Computed values

Q: What does harmonic free energies on optB88-vdW//rev-vdW-DF2 give for the NO adlayer on the Si-terminated HfSi(210) surface (b < c < a) (slab cell with a surface area of 1.07 nm²) (remark: not checked against measurements; rough, and ignores reactions)?
A: The equilibrium coverage (400 °C, under 10 Pa of NO) is 5.6 per nm².

Q: What does harmonic free energies on RPBE//rev-vdW-DF2 give for NH3-covered Si-terminated Mo5Si3(110) (slab cell with a surface area of 1.01 nm²) (remark: not checked against measurements; rough, and ignores reactions)?
A: The equilibrium coverage (200 °C, under 10 Pa of NH3) is 0.0 per nm², the equilibrium coverage (300 °C, under 10 Pa of NH3) is 0.0 per nm² and the equilibrium coverage (400 °C, under 10 Pa of NH3) is 0.0 per nm².